Simulation summary

| Formula | Symmetry | Theory | Room-temperature resistivity [μΩ·cm] |
|---|---|---|---|
| orthorhombic AsSc4Te3 | Cmmm | r2SCAN | 45.0 |
| tetragonal DySnZr | P4/nmm | r2SCAN | 55.3 |
| orthorhombic Ca2InN | Cmcm | PBEsol | 83.5 |
| tetragonal C5NbZr4 | I4/mmm | r2SCAN | 26.7 |